| Compound | Symmetry | Case | Method | Remark | Result |
|---|---|---|---|---|---|
| NbAl3 | I4/mmm | Sn migration by the vacancy mechanism, on Al's site, paired with a vacancy of Al, rich limits set by the pure elements or spontaneous vacancies, ignoring other compounds | optB86b-vdW on r2SCAN geometries | the same calculation in r2SCAN missed its lab check; diffusion in real samples may be far faster | Q with thermal equilibrium vacancies (Nb-rich limit) 2.13 eV; Q with thermal equilibrium vacancies (Al-rich limit) 2.69 eV |
| ScAl | Pm-3m | Be migration by the vacancy mechanism, on Sc's site, paired with a vacancy of Sc, rich limits set by the pure elements or spontaneous vacancies, ignoring other compounds | optB86b-vdW on r2SCAN geometries | the same calculation in r2SCAN missed its lab check; the whole cell distorts, so it may depend on the cell's size; may not be converged with the cell's size; an upper bound; diffusion in real samples may be far faster | Q with thermal equilibrium vacancies (Sc-rich limit) 2.50 eV; Q with thermal equilibrium vacancies (Al-rich limit) 1.55 eV |
| IrSi (iridium monosilicide) | Pnma, orthorhombic | vanadium diffusion by exchange with a vacancy, on Ir's site, paired with a vacancy of Ir, axes b < a < c, rich limits set by the pure elements or spontaneous vacancies, ignoring other compounds | RPBE on r2SCAN geometries | the same calculation in r2SCAN missed its lab check; an upper bound; diffusion in real samples may be far faster | Q with thermal equilibrium vacancies (Ir-rich limit) 4.40 eV; Q with thermal equilibrium vacancies (Si-rich limit) 3.07 eV |
| MoP (molybdenum phosphide) | P-6m2, hexagonal | iron diffusion by exchange with a vacancy, on P's site, paired with a vacancy of P, rich limits set by the pure elements or spontaneous vacancies, ignoring other compounds | RPBE on r2SCAN geometries | the same calculation in r2SCAN missed its lab check; an upper bound; diffusion in real samples may be far faster | Q with thermal equilibrium vacancies (Mo-rich limit) 3.25 eV; Q with thermal equilibrium vacancies (P-rich limit) 4.51 eV |
| TiRu | Pm-3m, cubic | beryllium diffusion by exchange with a vacancy, on Ru's site, paired with a vacancy of Ru, rich limits set by the pure elements or spontaneous vacancies, ignoring other compounds | optB86b-vdW on r2SCAN geometries | the same calculation in r2SCAN missed its lab check; a structure wasn't relaxed in its final electronic state; an upper bound; diffusion in real samples may be far faster | Q with thermal equilibrium vacancies (Ru-rich limit) 6.43 eV; Q with thermal equilibrium vacancies (Ti-rich limit) 4.90 eV |
| Ti2CN | I4_1/amd, tetragonal | gold–vacancy pair moving on the titanium sublattice, an ordered alloy | optB86b-vdW on r2SCAN geometries | the same calculation in r2SCAN missed its lab check; diffusion in real samples may be far faster | diffusion activation energy at the equilibrium vacancy concentration, bulk Ti reference 8.19 eV |
| W2C (ditungsten carbide) | P-31m, trigonal | platinum diffusion by exchange with a vacancy, on W's site, paired with a vacancy of W, rich limits set by the pure elements or spontaneous vacancies, ignoring other compounds | PBEsol on r2SCAN geometries | the same calculation in r2SCAN missed its lab check; diffusion in real samples may be far faster | Q with thermal equilibrium vacancies (W-rich limit) 4.49 eV; Q with thermal equilibrium vacancies (C-rich limit) 4.38 eV |
| Ti2AlC | P63/mmc | Fe migration by the vacancy mechanism, on Al's site, paired with a vacancy of Al | DFT (r2SCAN) | this method missed its lab check; diffusion in real samples may be far faster | diffusion activation energy at the equilibrium vacancy concentration, bulk Al reference 3.78 eV |
| PtAl2 (platinum dialuminide) | Fm-3m, cubic | magnesium diffusion by exchange with a vacancy, on Al's site, paired with a vacancy of Al, rich limits set by the pure elements or spontaneous vacancies, ignoring other compounds | DFT (r2SCAN) | this method missed its lab check; diffusion in real samples may be far faster | Q with thermal equilibrium vacancies (Pt-rich limit) 1.94 eV; Q with thermal equilibrium vacancies (Al-rich limit) 3.39 eV |
| AlTiN2 | I4_1/amd, tetragonal | cadmium–vacancy pair moving on the nitrogen sublattice, an ordered alloy | RPBE on r2SCAN geometries | the same calculation in r2SCAN missed its lab check; diffusion in real samples may be far faster | equilibrium-vacancy diffusion activation energy with the chemical potential set by N2 5.11 eV |
| Ti3SiC2 (titanium silicon carbide) | P6_3/mmc, hexagonal | silver diffusion by exchange with a vacancy, on Si's site, paired with a vacancy of Si | optB86b-vdW on r2SCAN geometries | the same calculation in r2SCAN missed its lab check; diffusion in real samples may be far faster | diffusion activation energy at the equilibrium vacancy concentration, bulk Si reference 3.00 eV |
| WSi2 (tungsten disilicide) | I4/mmm, tetragonal | iridium diffusion by exchange with a vacancy, on W's site, paired with a vacancy of W, rich limits set by the pure elements or spontaneous vacancies, ignoring other compounds | RPBE on r2SCAN geometries | the same calculation in r2SCAN missed its lab check; may not be converged with the cell's size; an upper bound; diffusion in real samples may be far faster | Q with thermal equilibrium vacancies (W-rich limit) 8.77 eV; Q with thermal equilibrium vacancies (Si-rich limit) 7.86 eV |
| MoN (molybdenum mononitride) | Pnma, orthorhombic | cadmium diffusion by exchange with a vacancy, on Mo's site, paired with a vacancy of Mo, axes b < c < a, rich limits set by the pure elements or spontaneous vacancies, ignoring other compounds | optB86b-vdW on r2SCAN geometries | the same calculation in r2SCAN missed its lab check; the perfect host can distort, which makes this less sure; a structure wasn't relaxed in its final electronic state; diffusion in real samples may be far faster | Q with thermal equilibrium vacancies (Mo-rich limit) 3.68 eV; Q with thermal equilibrium vacancies (N-rich limit) 2.61 eV |
| ZrC | Fm-3m | Pt migration by the vacancy mechanism, on C's site, paired with a vacancy of C, rich limits set by the pure elements or spontaneous vacancies, ignoring other compounds | RPBE on r2SCAN geometries | the same calculation in r2SCAN missed its lab check; diffusion in real samples may be far faster | Q with thermal equilibrium vacancies (Zr-rich limit) 2.92 eV; Q with thermal equilibrium vacancies (C-rich limit) 3.79 eV |
| Ni3Si (trinickel silicide) | Pm-3m, cubic | beryllium diffusion by exchange with a vacancy, on Ni's site, paired with a vacancy of Ni, rich limits set by the pure elements or spontaneous vacancies, ignoring other compounds | RPBE on r2SCAN geometries | the same calculation in r2SCAN missed its lab check; an upper bound; diffusion in real samples may be far faster | Q with thermal equilibrium vacancies (Ni-rich limit) 2.29 eV; Q with thermal equilibrium vacancies (Si-rich limit) 1.72 eV |